- MnO₄Ta (space group C2/m, No. 12): r²SCAN+U AFM–PM transition temperature T_N 39 K, T_MF 97 K, Curie-Weiss temperature θ_CW -95 K, width of the magnon spectrum 13 meV, spin-wave velocity along the fastest direction 3.8 km s⁻¹, velocity of the slowest spin waves 1.7 km s⁻¹
- MnO₆SnY₂ (space group R3, No. 146): r²SCAN+U AFM–PM transition temperature T_N 2.3 K, T_MF 5.1 K, Curie-Weiss temperature θ_CW -13 K, width of the magnon spectrum 0.97 meV, spin-wave velocity along the fastest direction 0.60 km s⁻¹, velocity of the slowest spin waves 0.17 km s⁻¹
- I₆K₂Re (space group P2₁/c, No. 14): r²SCAN+rVV10 AFM–PM transition temperature T_N 17 K, T_MF 31 K, Curie-Weiss temperature θ_CW -78 K, width of the magnon spectrum 9.4 meV, spin-wave velocity along the fastest direction 7.9 km s⁻¹, velocity of the slowest spin waves 1.8 km s⁻¹
- FeS2O6 (space group P-1): r²SCAN+U AFM–PM transition temperature T_N 9.5 K, T_MF 16 K, Curie-Weiss temperature θ_CW -13 K, width of the magnon spectrum 2.5 meV, spin-wave velocity along the fastest direction 1.3 km s⁻¹, velocity of the slowest spin waves 0.47 km s⁻¹
- F₆MoTi (space group C2/m, No. 12): r²SCAN+U AFM–PM transition temperature T_N 74 K, T_MF 109 K, Curie-Weiss temperature θ_CW -56 K, width of the magnon spectrum 54 meV, spin-wave velocity along the fastest direction 7.4 km s⁻¹, velocity of the slowest spin waves 4.0 km s⁻¹
- Ir₂O₆Sc (space group P3̄1m, No. 162): r2SCAN AFM–PM transition temperature T_N 214 K, T_MF 511 K, Curie-Weiss temperature θ_CW 395 K, width of the magnon spectrum 459 meV, spin-wave velocity along the fastest direction 16 km s⁻¹, velocity of the slowest spin waves 11 km s⁻¹
- Ag₂FeY₅ (space group Pbam, No. 55): r2SCAN AFM–PM transition temperature T_N 50 K, T_MF 75 K, Curie-Weiss temperature θ_CW 0.45 K, width of the magnon spectrum 28 meV, velocity of the slowest spin waves 4.0 km s⁻¹
- LuMnRbSe₃ (space group Cmcm, No. 63): r2SCAN AFM–PM transition temperature T_N 119 K, T_MF 265 K, Curie-Weiss temperature θ_CW -340 K, width of the magnon spectrum 32 meV, spin-wave velocity along the fastest direction 20 km s⁻¹
- GaNi₂O₇Sr₂Y (space group Ima2, No. 46): r2SCAN AFM–PM transition temperature T_N 129 K, T_MF 205 K, Curie-Weiss temperature θ_CW -279 K, width of the magnon spectrum 58 meV, spin-wave velocity along the fastest direction 21 km s⁻¹
- Mg₁₄MnO₁₆Ti (space group Pmmm, No. 47): r2SCAN AFM–PM transition temperature T_N 116 K, T_MF 273 K, Curie-Weiss temperature θ_CW -227 K, width of the magnon spectrum 81 meV, spin-wave velocity along the fastest direction 18 km s⁻¹
- AgIrF6 (space group I-4m2): r2SCAN AFM–PM transition temperature T_N 19 K, T_MF 25 K, Curie-Weiss temperature θ_CW -28 K, width of the magnon spectrum 6.8 meV, spin-wave velocity along the fastest direction 3.2 km s⁻¹
- Y4MgAl2 (space group R-3m): r2SCAN AFM–PM transition temperature T_N 40 K, T_MF 117 K, Curie-Weiss temperature θ_CW 114 K